DFT results

Q: What does transition-state theory on r2SCAN+rVV10 give for the reaction Si-O + H2O → Si-OH + H-O of one molecule with one Si-O bond in porous methylated silica glass (SiCOH) containing two CH3 groups per three Si (modeled by Si₂₇C₁₈O₄₅H₅₄) (for one representative 1.63 Å Si–O bond, attacked Si coordinated by 3 O and 1 C, leaving O by 2 Si, Si–O–Si angle 134°) (remark: not checked against measurements; the glass is a bond-switching model; no tunnelling or back reaction)?
A: The log10 of the prefactor in s⁻¹ (including the zero-point term, 900 °C) is 11.5.